Within transition-state theory on rev-vdW-DF2//r²SCAN+rVV10 (no better than guessing on published processes), the initial uptake of bis(ethylbenzene)molybdenum after the inhibitor acetylacetone (enol) (100 Pa; a full layer wherever it stays) on bare TiN(100) vs. a-SiO₂, σ(OH) = 4.1 nm⁻² (precursor at 10 Pa) (remark: this method missed its lab check on sticking probabilities; first steps on ideal surfaces, not a film's selectivity; one patch of a glass that a learned potential made; the limits are for a further step that takes 1 s or no time; the slab has a lower form; this approach missed its lab check on selectivity; uptake on SiO2 is rough; uptake on TiN(100) is rough) is found to have a lower limit of log10 of the uptake rate on TiN(100) over that on SiO₂ at 150 °C of -45.6, a lower limit of log10 of the uptake rate on TiN(100) over that on SiO₂ at 250 °C of -36.9, a lower limit of log10 of the uptake rate on TiN(100) over that on SiO₂ at 350 °C of -30.9, an upper-bound log10 uptake-rate ratio TiN(100)/SiO₂ at 150 °C of -43.2, an upper-bound log10 uptake-rate ratio TiN(100)/SiO₂ at 250 °C of -32.3 and an upper-bound log10 uptake-rate ratio TiN(100)/SiO₂ at 350 °C of -24.9.